Calculated properties

Calculations on GaAlAs₂ [Pmm2] with PET-OMAD-S (machine-learned potential) (remark: without LO-TO splitting) yield a top optical phonon of 359 cm-1.
Calculations on LaGaAl [C2/m] with MACE-MPA-0 (machine-learned potential) (remark: without LO-TO splitting) yield a top optical phonon of 266 cm-1.
With GGA-PBEsol, we obtain for SnPbGe2 [P-4m2] (remark: without LO-TO splitting) a top optical phonon of 211 cm-1.
With HSE, we obtain for D019 WCo₃ (biaxially strained by -3% in the (0001) plane) (remark: doubtful; without LO-TO splitting) a top optical phonon of 371 cm-1.
With MACE-MPA-0 (machine-learned potential), we obtain for Cs₂Hg₃Ti₂S₈ [P-1] (remark: without LO-TO splitting) a top optical phonon of 411 cm-1.
Calculations on SrCa₃S₄ [P4/mmm] with PET-OMAD-S (machine-learned potential) (remark: without LO-TO splitting) yield a top optical phonon of 284 cm-1.
With r²SCAN, we obtain for Ga₂Sb [P6₃/mmc] (+2.4% uniaxial deformation along [0001], cell otherwise fixed) (remark: without LO-TO splitting) a top optical phonon of 127 cm-1.
With r²SCAN, we obtain for Zn₃PI₃ [Pm] (remark: without LO-TO splitting) a top optical phonon of 380 cm-1.
Calculations on Hf2GaBi3 [P-4m2] (at 3 GPa) with SevenNet-0 (machine-learned potential) (remark: without LO-TO splitting) yield a top optical phonon of 160 cm-1.
With r²SCAN, we obtain for VAu [Pmma] (remark: without LO-TO splitting) a top optical phonon of 239 cm-1.
Calculations on InAl₃B₂As₆ [P3m1] with r²SCAN (remark: without LO-TO splitting) yield a top optical phonon of 625 cm-1.
Calculations on Hf₂MoIn [P4/mmm] with GGA-PBEsol (remark: without LO-TO splitting) yield a top optical phonon of 195 cm-1.